Calculated properties

* ordered SiTe0.25S1.75 in P1: HSE06+D3(BJ) calculated electronic band gap 2.95 eV
* monazite-type O4PbSe, neutral vacancy on the Pb sublattice, relative to the pure elements, supercell of 24 atoms: mBEEF (remark: doubtful: it includes the strain energy of another functional's geometry) E_form 6.75 eV
* Y2Se2Te in Immm, P substituting for Te, 1 in 7: r2SCAN net spin magnetization integrated over the cell 1 Bohr magnetons, largest atomic spin magnetic moment 0.634 Bohr magnetons
* B6P5As in Cm, neutral P vacancy (site 1 of 5), 24-atom cell, from the pure elements: rev-vdW-DF2 (remark: doubtful: it includes the strain energy of another functional's geometry) E_form 4.99 eV